Computed values

Co_Ir in Ir(111) (site depth 2.2 Å); r²SCAN+rVV10 on rescaled rev-vdW-DF2 geometries (remark: the same calculation in rev-vdW-DF2 missed its lab check on pure metals; its moment differs between functionals, so its structure may too); substitution energy (Co taken from ferromagnetic solid Co, Ir returned to solid Ir): -0.18 eV; segregation energy (from the like site 4.4 Å deep, negative if this site is favored): -0.39 eV
a shorted capacitor of wurtzite GaN (0001) between RuAl(110) electrodes, 8 cation planes thick, CsCl-type RuAl strained to fit the film, abrupt single-domain model; LDA on r²SCAN+rVV10 geometries (remark: not checked against measurements; the electrode is strained by up to 7.6%); out-of-plane electric field in the film (negative if it opposes the polarization): 1.9 MV/cm
Si–N bond cleavage in the silicon nitride cluster model Si(NHSiH$_{3}$)$_{2}$(OH)-NHSiH$_{3}$ by HF with H$_{3}$PO$_{4}$ in aqueous solution, 3 further explicit waters, etchant at 1 mol/L, its parts already together, a second alternative to the lowest path found, associative path; ωB97M-V/SMD//B3LYP-D4 (remark: this method missed its lab check; ωB97M-V's Si-N barriers are far below those from measured etch rates); Gibbs energy barrier at 25 °C (largest rise from the reactants or any minimum reached first): 47.4 kJ/mol
the reaction SiHI* → SiH* + I* on Si-terminated TiSi(210) (axes b < c < a); rev-vdW-DF2 (remark: this method missed its lab check; the saddle has no imaginary mode on a rigid slab); activation barrier from the adsorbed reactant: 0.24 eV
aqueous [In(C7H6N2)(OH)(H2O)4]²⁺, octahedral, singlet, ligand bound by 1 ring N, protonated at ring N; ligand, in any protonation state: benzimidazole; ωB97M-V/SMD//B3LYP-D4 with no outer waters; intrinsic atomic orbital charge on In: 1.62 e; intrinsic atomic orbital charge on the benzimidazole ligand: 0.32 e; intrinsic atomic orbital charge on the hydroxide ligand: -0.61 e; mean intrinsic atomic orbital charge per water ligand: 0.17 e; intrinsic atomic orbital charge on the most positive H: 0.440 e
the aqueous cleavage of the Y-O bond of Y(OH)F(H2O)-OY(OH)2(H2O) (a cluster model of Y2O3) by acid hydrolysis with H3O⁺, 3 further explicit waters, etchant at 1 mol/L, hydrolysis; PBE0-D3(BJ)/SMD//B3LYP-D4 (remark: this method missed its lab check; the metal has fewer neighbors than in many solids, so may react far more easily than its film; the metal may hold too few waters; ωB97M-V's barriers on metals are below measured ones; forms with a further bridge, which can be much lower, were left out); Gibbs energy barrier at 25 °C (largest rise from the reactants or any minimum reached first): 44.4 kJ/mol; log10 of the Eyring rate per bond in s⁻¹ (25 °C, 1 mol/L of etchant): 5.0
freestanding (101)-oriented tetragonal Hf$_{0.5}$Zr$_{0.5}$O$_{2}$ (P42/nmc) thin film with a thickness of 3 cation layers, indexed with a = 3.6 Å, b = 3.6 Å, c = 5.2 Å, Hf and Zr on alternating planes, each surface with 4 × (2 F in place of one O) per 45 Å²; r²SCAN+rVV10 (remark: not checked against measurements; the film left that phase as it relaxed, and what it became depends on the search; the phase may yet survive in DFT); mean bond length in cation layer 1 (counted from the face with the higher vacuum level): 2.103 Å; mean bond length in cation layer 2 (counted from the face with the higher vacuum level): 2.119 Å; mean bond length in cation layer 3 (counted from the face with the higher vacuum level): 2.106 Å
the gas-phase dissociative ionization e⁻ + POF3 → PF3 + O⁺ + 2 e⁻; ωB97M-V//ωB97X-D3(BJ) (remark: not checked against measurements); thermochemical threshold energy at 0 K: 19.22 eV